Calculated properties

formula; symmetry; theory; remark; ΔH_f [eV per atom]
O5TaV; #107; DFT-PBEsol; -; -2.4
CoGePtSi; #31; TPSS; doubtful: it includes the strain energy of another functional's geometry; -0.5
HfO6PbSr2; #38; DFT (LDA); -; -2.9
AgP2SbSe6; #5; PBE+D3(BJ); -; -0.1
CdSeSnTe; #6; PET-MAD-S 1.6 (machine-learned potential); doubtful: it includes the strain energy of another functional's geometry; -0.4
Al2CoLi; #225; DFT (r2SCAN); -; -0.3
half-Heusler NiSbSc; -; PET-OMat-S (machine-learned potential); -; -0.9
Ge2In2Te5; P-3m1; DFT (LDA); doubtful: it includes the strain energy of another functional's geometry; -0.1
C4Nb2TaTi; #10; DFT (r2SCAN); -; -0.8
Lu4HfO4Se4; C2/m; DFT (r2SCAN); doubtful: it includes the strain energy of another functional's geometry; -3.0
CoGe2Ni3Si2; #6; DFT-PBE; -; -0.4
BaSrTiZrO6; Pmmm; DFT (LDA); doubtful: it includes the strain energy of another functional's geometry; -3.6
In3Li5O4; #8; DFT (r2SCAN); doubtful: it includes the strain energy of another functional's geometry; -1.4
Ga4InN6Sc; #8; DFT (LDA); doubtful: it includes the strain energy of another functional's geometry; -0.8
Al3CoCuNi; #63; DFT-PBEsol; -; -0.3
GeO4Sn3; #8; DFT-PBE; doubtful: it includes the strain energy of another functional's geometry; -1.1
AlLa2NiO6; #123; DFT-PBE; -; -2.7
CoMn2Ni; #123; WC; doubtful: it includes the strain energy of another functional's geometry; 0.1
SbSe10Ta3; #99; MACE-MPA-0 (machine-learned potential); -; -0.1
NaSbZn; #129; RPBE; doubtful: it includes the strain energy of another functional's geometry; -0.3
Sn2ZrTiO6; P4mm; DFT (r2SCAN); doubtful: it includes the strain energy of another functional's geometry; -2.6
As2CdCoSi2; #160; AM05; doubtful: it includes the strain energy of another functional's geometry; 0.1
MgPb2S2Se; #164; DFT-PBEsol; -; -0.8
HfZrS4; P2/m; SCAN; doubtful: it includes the strain energy of another functional's geometry; -1.8